| Compound | Symmetry | Theory | Remark | Result |
|---|---|---|---|---|
| magnesium tantalate (MgTa<sub>2</sub>O<sub>6</sub>) | P-42<sub>1</sub>m, no. 113 | DFT (LDA) | doubtful: it includes the strain energy of another functional's geometry | heat of formation -3.3 eV atom⁻¹ |
| MoNbSi<sub>6</sub>W | Fmm2, no. 42 | PET-MAD-S 1.6 (machine-learned potential) | - | bulk modulus B 180 GPa |
| trigonal barium disilicide | - | DFT-PBEsol | - | density of states N(E) averaged over approximately E<sub>F</sub> ± 0.2 eV 0.377 states/eV per atom |
| Br<sub>3</sub>Cl<sub>3</sub>Cs<sub>2</sub>Cu<sub>2</sub> | Cm, no. 8 | DFT-PBEsol | doubtful | magnetic moment 0.0 μB per atom |